| Formula | System | Functional | Remark | Energy change from the isolated neutral site and gaseous HF to the initial state [eV] | ETS relative to neutral site + HF(g) [eV] | ΔEFS vs. neutral site + HF(g) [eV] |
|---|---|---|---|---|---|---|
| regular Si-O bond near the interface of SiO2 on Si0.75Ge0.25(001) strained to Si | 0.8 Å into the amorphous SiO2 from interface 1, total charge 0, reaction: Si-O + HF → Si-F + H-O | DFT-HSE06 | one path at one site in one model; not checked against measurements | -0.01 | 1.68 | 1.32 |